{"formula": "Mg23SnN16(101)", "sg": "P1, #1", "xc": "r2SCAN", "surface energy per unit area [J/m2]": 1.27}
{"formula": "Sr16Hf15TeO48", "sg": "P1", "xc": "r2SCAN0", "theoretical density [g/cc]": 7.60, "E_hull (compound itself excluded from the hull) [meV/atom]": 25}
{"formula": "Ca8O7(O2)", "sg": "Immm, #71", "case": "(103) surface", "xc": "r2SCAN+rVV10", "surface energy per unit area [J/m2]": 1.37}
{"formula": "CsSiTe2", "sg": "C2/m, #12", "xc": "r2SCAN", "V/N [Å^3/atom]": 42.3}
{"formula": "Ba2Nb2O7", "sg": "Cmc21", "xc": "PBEsol", "G [GPa]": 55, "Young's modulus [GPa]": 135}
{"formula": "BaTa8C8", "sg": "P-42m, #111", "xc": "r2SCAN", "theoretical density [g/cc]": 11.18, "E_hull (compound itself excluded from the hull) [meV/atom]": 160, "cohesion energy [eV/atom]": 7.93, "density of states at the Fermi level [per eV per atom]": 0.41}
{"formula": "double perovskite Sr2NdBiO6", "xc": "r2SCAN", "G [GPa]": 60, "Young's modulus [GPa]": 155}
{"formula": "NaSc3Ga4Zr2N10", "sg": "R3m, #160", "xc": "r2SCAN", "total magnetic moment per atom [μB per atom]": 0.00}